Simulation summary

compound & symmetry & theory & resistivity times mean free path along worst axis [×10⁻¹⁶ Ω m²] \\
\hline
Sr$_{3}$Zn$_{2}$Ga$_{3}$ & Cmcm & DFT (r2SCAN) & 36.2 \\
CaMgZn17 & R3m & DFT (r2SCAN) & 15.3 \\